Computed values

tetragonal SnSi2 (space group I4/mmm), -1.5% biaxial strain in the (110) plane by PBEsol → relative change in the (110) interplanar spacing 0.327 %
MgCu2-type BaPd2 by RPBE → cell volume per atom 23 Å³/atom